{"compound": "bare Si(100), with buckled dimers (p(2×2))", "system": "reaction BCl3 → BCl2* + Cl*, 1.18 nm² cell", "method": "r2SCAN+rVV10", "remark": "not checked against measurements", "energy of the adsorbed products relative to the separated reactants [eV]": -2.37}